{"formula": "Si(100)-(2×1), with one H on each dimer atom", "case": "band of the Si-H stretch of SiH bonded to three Si (3 modes per cell) at the reacting site after the step Si-H* + SiCl4 → Si-SiCl3* + HCl, 1.2 nm² cell", "xc": "r²SCAN+rVV10", "remark": "not checked against measurements; this method's intensities are noisy on Si and Ge, and weak ones by twofold or more; the product may have lower forms", "infrared intensity per cell for polarization perpendicular to the surface [km/mol]": 28}
{"formula": "Q³ α-cristobalite SiO2(101) surface (4.9 SiOH nm⁻²)", "case": "band of the symmetric C-H stretch of CH3 bonded to O (2 modes per cell) at the reacting site after the step O-H* + SiPh(OMe)3 → O-SiPh(OMe)2* + MeOH, 1.6 nm² supercell", "xc": "r²SCAN+rVV10", "remark": "not checked against measurements; the product may have lower forms", "infrared intensity per cell for polarization perpendicular to the surface [km/mol]": 27}